Calculated properties

| formula | space group | case | functional | result |
|---|---|---|---|---|
| (101) TiNi2Si3 surface | I4/mmm | slab thickness = 3.7 Å | HSE06 hybrid DFT | mean density of states in a window of roughly ±0.2 eV centred on EF 0.375 states/eV per atom |
| (101) Fe2CoB2 surface | P4/mbm | slab thickness = 5.0 Å | r2SCAN meta-GGA | mean density of states in a window of roughly ±0.2 eV centred on EF 0.618 states/eV per atom; spin polarization ratio near the Fermi energy -38.42 %; max. atomic spin moment ms 2.924 Bohr magnetons |
| (0001) IrPt3Ni3 surface | R-3 | slab thickness = 8.6 Å | DFT-LDA | mean density of states in a window of roughly ±0.2 eV centred on EF 1.825 states/eV per atom; spin polarization ratio near the Fermi energy -25.08 %; max. atomic spin moment ms 0.614 Bohr magnetons |
| ScRuIn | - | (10-10) surface slab, with a thickness of about 11 Å, orientation given in the ordered crystal's own axes | optB88-vdW | mean density of states in a window of roughly ±0.2 eV centred on EF 0.719 states/eV per atom |